HSE06 run on wurtzite-stannite Cu2ZnGeS4 (Pmn21), (110) surface, ending in ZnS over CuS, from the bulk band edges finished: E_vac − E_CBM = 3.73 eV
r2SCAN with HSE06 band edges run on monoclinic Cu2S3Si (No. 9), Cu_i finished: 0–0 transition energy for hole capture starting from charge state -1 = 1.64 eV, relaxation energy E_rel (hole capture, initial charge -1) = 0.35 eV, mean phonon energy E_ph for capture of a hole by the -1 charge state = 31 meV, S (Huang–Rhys, lower bound) for h⁺ capture at q = -1 = 11.2, classical barrier ΔE_b for non-radiative hole capture in the -1 charge state = 1.19 eV, PL band maximum ħω_max for radiative capture of a VBM hole in charge state -1 = 1.29 eV
HSE06 run on ferroelectric LN (No. 161), Zr_Li finished: emission bandwidth at 300 K for hole capture by a center of charge +2 = 0.52 eV
HSE06 run on NiO9Se3Sr2 (No. 2), (1-10) surface plane, O-terminated, with SeO beneath, from the bulk band edges finished: E_vac − E_CBM = 2.14 eV